Simulation summary

When a Si dangling bond with three N back-bonds plus an added H atom near the interface between Si3N4 and the polar faces of GaN (5.1 Å into the amorphous Si3N4 from interface 2, the N face, (000-1), of GaN against Si3N4) is calculated with r²SCAN (remark: one site in one model; a lower structure may be missing; not checked against measurements), the ΔE(passivation) with H2 molecules as the source or sink of atoms, for εF at midgap in GaN (negative values exothermic) is -1.69 eV.

When the band of the O-H stretch of weakly hydrogen-bonded OH bonded to Ga and In (one mode per cell) at the reacting site after the step O-H* + O-Si(SiCl3)Cl2* → (O)2Si(SiCl3)Cl* + HCl (earlier: Si2Cl6 binds at O-H and loses Cl as HCl; SiCl3 = trichlorosilyl) on amorphous InGaZnO4 with a surface OH density of 6.9 nm⁻² (1.2 nm² cell) is calculated with GGA-PBEsol (remark: such values missed their lab check in r2SCAN+rVV10; one small patch, and a learned potential made the glass; another conformer than in r2SCAN+rVV10; the product may have lower forms), the harm. freq. is 3628 1/cm.

When Mg on Al's site next to N on O's site in rhombohedral LaAlO3 in R-3c (charge +2, C1 symmetry, local vibrational mode: the 2nd highest of 2 found about its light atoms) is calculated with r²SCAN (remark: its lab check passed, but had no case like this), the harm. freq. is 891 1/cm, the harmonic vibrational frequency with the defect's ¹⁴N replaced by ¹⁵N is 885 1/cm and the vibrational frequency in the harmonic approximation with one nearby O labelled as ¹⁸O rather than ¹⁶O is 864 1/cm.

When the reaction MoO2Cl* → MoO2* + Cl* (further dissociation; following MoO2Cl2 → MoO2Cl* + Cl*; the grafted Mo is bonded to one N and one Ta of the surface) on bare cubic TaN(100), distorted (1.54 nm² cell) is calculated with rev-vdW-DF2//r²SCAN+rVV10 (remark: not checked against measurements; a higher saddle may lie on the way; its electronic state is in doubt; other bonds change too; the forward barrier counts from a state in which a bond has already changed; the ideal slab's distortion is peculiar to this cell; the saddle covers only a later part of the step; the saddle covers only part of the step; the saddle may be that of another motion; the starting surface has a lower form), the activation energy of the reverse reaction is 0.22 eV.